Calculated properties

formula	space group	case	method	remark	result
GaNiSr6	Amm2	-	r²SCAN	-	quadrupole coupling size (Ga) 28.4 MHz; highest NQR line (Ga) 14.9 MHz
RbBaFe2Br8	P-1	-	HSE	-	calculated band gap 0.54 eV
InAgGeS4	I-4	-	r²SCAN+rVV10 and r²SCAN	-	hole polaron mass 2.1 m_e
Li4Ta3NbO12	R3	Nb vacancy, in the growth that favours it most	r²SCAN with HSE06 band edges	-	formation energy with Fermi level at valence band top (charge 0) 6.92 eV; formation energy with Fermi level at valence band top (charge -1) 9.36 eV; formation energy with Fermi level at valence band top (charge -2) 12.09 eV
FeNi5Pd2	I4/mmm	-	r²SCAN + spin-orbit coupling	-	orbital moments (spins along c, Fe) 0.053 μB; orbital moments (spins along c, Pd) 0.022 μB; orbital moments (spins along a, Fe) 0.052 μB; orbital moments (spins along a, Pd) 0.019 μB
junction between Al0.9375In0.0625N and Al0.6875In0.3125N on GaN(0001)	-	-	HSE06 + spin-orbit coupling	this method failed a lab check: barrier for holes	hole barrier from the first layer into the second -0.291 eV
AgPt2Y2	P4/mbm	-	r²SCAN	-	field gradient Vzz (Pt) 18.5 ×10²¹ V/m²; field gradient's asymmetry (Pt) 0.32
IrRh2Ba3O9	R-3m	iridium-193 Mössbauer spectra	r²SCAN	-	quadrupole splitting (Ir) 5.45 mm/s; field gradient Vzz (Ir) 35.4 ×10²¹ V/m²; field gradient's asymmetry (Ir) 0.00
Fe2Cr3V4	P-3m1	-	r²SCAN + spin-orbit coupling	-	orbital moments (spins along c, Fe) 0.041 μB; orbital moments (spins along a, Fe) 0.040 μB
cubic silicon (111) on a trigonal hafnium diselenide (0001) substrate	-	-	r²SCAN+rVV10	-	work of separation 0.71 J/m²; interface dipole -0.88 eV
Na2ZnPO5H	P21/c	300 K	r²SCAN	-	lattice thermal conductivity 1.6 W/(m K); isotopically pure lattice thermal conductivity 1.6 W/(m K); lattice thermal conductivity in 100 nm grains 1.4 W/(m K); lattice thermal diffusivity 0.67 mm²/s; heat capacity weighted anharmonic linewidth percent of frequency 4.4
PtPd3Ni3	R-3	-	r²SCAN + spin-orbit coupling	-	orbital moments (spins along c, Pd) 0.020 μB; orbital moments (spins along a, Pd) 0.023 μB
Cu2SiSe2S	Cmc21	-	GW (G0W0 from r²SCAN)	-	calculated band gap 1.88 eV
InCuTe2	I-42d	In_{i} center, in the growth environment that most promotes this defect	r²SCAN+rVV10 with HSE06 band edges	-	formation energy with Fermi level at valence band top (charge +3) 1.31 eV; formation energy with Fermi level at valence band top (charge +1) 1.71 eV; formation energy with Fermi level at valence band top (charge 0) 2.73 eV
CoLu2B6	Pbam	-	r²SCAN + spin-orbit coupling	-	magnetic anisotropy constant 0.049 MJ/m³; magnetic anisotropy energy 0.027 meV per magnetic atom
Ga2Au2Y	I4/mmm	gold-197 Mössbauer spectra	r²SCAN	-	quadrupole splitting (Au) -0.52 mm/s; field gradient Vzz (Au) -4.91 ×10²¹ V/m²; field gradient's asymmetry (Au) 0.00
Sr4RhNbO8	Cmmm	-	r²SCAN + spin-orbit coupling	-	undoped Seebeck coefficient with scattering by density of states (900 K) -990 μV/K
bilayer with bismuth telluroiodide on top of bismuth tellurochloride	-	-	r²SCAN+rVV10 with HSE06 band edges	this method failed a lab check: barrier for holes	hole barrier from the lower sheet into the upper -0.884 eV
Y3TaO7	C2221	Cl on O's site, site 8c at 0.18 0.37 0.54, in the growth that favours it most	r²SCAN with HSE06 band edges	further charges may be stable	formation energy with Fermi level in mid gap 0.62 eV
Rh4Mn3Nb	P4/mmm	-	r²SCAN + spin-orbit coupling	-	orbital moments (spins along c, Rh) 0.029 μB; orbital moments (spins along a, Rh) 0.028 μB
RbC4O2N2H3S	C2/m	300 K	r²SCAN	-	lattice thermal conductivity (b) 1.6 W/(m K); lattice thermal conductivity (c) 0.72 W/(m K)
Ir3ThB2	P6/mmm	-	r²SCAN	-	field gradient Vzz (Ir) 10.2 ×10²¹ V/m²; field gradient's asymmetry (Ir) 0.85
SnCdAg2S4	Pm	valence-band holes	HSE06 + spin-orbit coupling	-	highest power factor over relaxation time (300 K) 5.5 ×10¹⁰ W/(m K² s); highest power factor over relaxation time (600 K) 16 ×10¹⁰ W/(m K² s); highest power factor over relaxation time (900 K) 30 ×10¹⁰ W/(m K² s)
SrAu6Si	R-3m	197Au Mössbauer spectrum	r²SCAN	-	quadrupole splitting (Au) -1.69 mm/s; field gradient Vzz (Au) -15.8 ×10²¹ V/m²; field gradient's asymmetry (Au) 0.23